Simulation summary

TPSS run on GeCrTe₃, 2D sheet finished: IP = 4.97 eV
HSE06@PBE run on BiLiCl₄, 2D sheet, isotropic in-plane strain of -0.75% finished: IP = 8.20 eV